Calculated properties

## TiPtS<sub>2</sub>Se<sub>2</sub> (P-3m1, trigonal), at 6 GPa
PBEsol+DMFT results
highest long-lived on-site d-electron moment in the paramagnetic (PM) phase: 0.098 μB
maximum short-time (τ = 0) d-shell moment: 1.491 μB
quasiparticle mass renormalisation: 1.081

## Sn<sub>2</sub>TiSiO<sub>6</sub> (R3, rhombohedral)
SCAN+rVV10 results
remark: doubtful: it includes the strain energy of another functional's geometry
E<sub>form</sub>: -2.5 eV/atom